Crystal, Space group, Theory, Calculated band gap [eV]
monoclinic Cd3Ga2Te6, C2, HSE06 hybrid DFT, 1.50